Computed values

Task: estimate the ωB97M-V//PBE0-D3(BJ) result for the gas-phase reaction Ba(Me-amd)2 + H2O → Ba(OH)(Me-amd) + HMe-amd (Me-amd: N,N'-dimethylacetamidinato) (remark: not checked against measurements).
Answer: ΔG (298 K, 1 bar) -1 kJ mol⁻¹, ΔG (500 K, 1 bar) -11 kJ mol⁻¹ and ΔG (700 K, 1 bar) -22 kJ mol⁻¹

Task: estimate the ωB97M-V//PBE0-D3(BJ) result for the gas-phase reaction NbCl5(PH3) → NbCl5 + PH3 (remark: not checked against measurements).
Answer: ΔG (298 K, 1 bar) 13 kJ mol⁻¹, ΔG (500 K, 1 bar) -17 kJ mol⁻¹ and ΔG (700 K, 1 bar) -45 kJ mol⁻¹